{"compound": "Eu₃Be₂Si₄", "space_group": "P6̄2m", "method": "DFT-r2SCAN", "density [g/cm³]": 5.41, "energy above competing phases [meV/atom]": -56, "cohesive energy [eV/atom]": 4.21, "states at Fermi level [per eV per atom]": 0.61}